1. RhAl (rhodium aluminide) (space group Pm-3m), Au diffusion by exchange with a vacancy, on the Al sublattice, in a pair with one Al vacancy: r2SCAN (remark: not checked against measurements) impurity–vacancy binding energy (positive if attractive) -0.11 eV
2. the reaction Si2H6* → 2 SiH3* on Si-terminated CoSi2(111) precovered with 2.7 (Cp) per nm², 1.49 nm² cell: optB88-vdW//rev-vdW-DF2 (remark: not checked against measurements; the search may have missed a lower arrangement of the layer) reaction energy at infinite separation of the adsorbed species -1.08 eV
3. S-adsorbed NiSi(010) (0.9 atoms/nm² on the bare surface, Pnma setting with b shortest), reaction 1/2 S2(g) → S(surface), surface area of 1.13 nm² per cell: r²SCAN+rVV10 (remark: not checked against measurements; a rebuilt layer, which a real surface needn't reach; the starting surface has a lower form) mean reaction energy between zero coverage and this coverage -2.80 eV
4. HfZrO4 (HZO) (space group Pc), Al(Zr)–H(i) complex, total spin moment of 1 μB in the -1 charge state and 0 μB in the -2 charge state, with a metastable structure in the -2 charge state: HISS (remark: one charge is never the lowest (negative U); the host also self-traps holes; such values missed their lab check) vertical emission energy for radiative hole capture at charge state -2 5.26 eV
5. wurtzite gallium nitride, Ir(Ga) center, charge state +2: r2SCAN average partial charge from Bader analysis of 3 nitrogen atoms 1.9 Å away from the defect center -1.30 e, Bader partial charge q on one nitrogen atom lying 2.0 Å from the defect center -1.31 e, Bader partial charge q on one nitrogen atom lying 3.1 Å from the defect center -1.61 e, average partial charge from Bader analysis of 7 gallium atoms 3.2 Å away from the defect center 1.61 e, average partial charge from Bader analysis of 3 gallium atoms 3.3 Å away from the defect center 1.61 e
6. gaseous AuCl(C2H4), name: chloro(ethylene)gold: G0W0@ωB97X-D3(BJ)//ωB97X-D3(BJ) (remark: not checked against measurements) ionization energy of occupied level 7, counted from the highest, degenerate levels grouped 12.4 eV, ionization energy of occupied level 8, counted from the highest, degenerate levels grouped 12.7 eV, ionization energy of occupied level 9, counted from the highest, degenerate levels grouped 14.1 eV, ionization energy of occupied level 10, counted from the highest, degenerate levels grouped 14.6 eV, ionization energy of occupied level 11, counted from the highest, degenerate levels grouped 16.5 eV, ionization energy of occupied level 12, counted from the highest, degenerate levels grouped 17.8 eV
7. B at the Σ9 (114)[1-10] symmetric tilt grain boundary in fcc Rh, interstitial, 3.26 solute atoms/nm²: r2SCAN minimum B-Rh internuclear distance 2.06 Å, Bader charge qB of the B impurity 0.26 e, additional expansion perpendicular to the boundary plane vs. the clean boundary 0.19 Å
8. hexafluoroacetylacetone (enol) adsorbed on Si(111), with one CH3 on each top Si atom, coverage 0.87 per nm², intact: rev-vdW-DF2//r²SCAN+rVV10 (remark: not checked against measurements) adsorbate binding energy Eb (more negative = stronger binding) -0.41 eV
9. reaction H2* → 2 H* on Si-terminated C54-TiSi2(111) precovered with 17.6 H per nm², in-plane cell area 1.36 nm²: RPBE//rev-vdW-DF2 (remark: the layer has a lower arrangement that the search missed; the barrier may be too high, as the path starts above the reactants' lowest state; the surface itself rearranges; the layer rearranges into a higher form than its reference, and a lower one may exist; the search may have missed a lower arrangement of the layer; may include a further rebuilding of the surface; DFT didn't follow the whole path) transition-state energy referenced to the vapour-phase reactant 0.70 eV
10. prereaction complex for the ligand exchange ZrCl4(g) + In(CH3)3(g) → Zr(CH3)Cl3(g) + In(CH3)2Cl(g), in the singlet electronic state: ωB97X-D3(BJ) Zr–Cl distance (bond broken in the reaction) 2.51 Å, MBO(Zr–Cl) for the bond broken during the reaction 0.70, In–C distance (bond broken in the reaction) 2.20 Å, MBO(In–C) for the bond broken during the reaction 0.78, Zr–C distance (bond formed in the reaction) 2.73 Å, Zr–C Mayer BO (bond made in the reaction) 0.33
11. monoclinic hafnium oxide (space group P21/c), Sn(Hf)–Zr(Hf) complex, charge -1, spin 1/2, about C1 symmetry, nucleus: O with 2 Hf at 2.01 to 2.10 Å and 1 Sn at 2.07 Å, 2.07 Å from the atom with the most spin: HSE06 (remark: this charge is never the stable one) spin-up minus spin-down p occupation in the atom's PAW sphere 0.046 electrons
12. a-InZnO (In:Zn = 2:1), In atom (bonded to 6 O; 3.86 Å from the defect) at an O vacancy (charge 0; the missing O was bonded to 1 In and 3 Zn; nearest metals Zn at 1.9 Å, In at 2.2 Å, Zn at 2.3 Å, Zn at 2.3 Å and In at 3.3 Å): r2SCAN (remark: not checked against measurements; a learned potential made the glass; includes a lasting rearrangement of the glass; with the core hole its sign may differ) In 1s XPS binding energy shift (initial-state approximation) referenced to the mean of all In sites in the defect-free film 0.48 eV, change in the atom's initial-state In 1s binding energy on introducing the defect 0.12 eV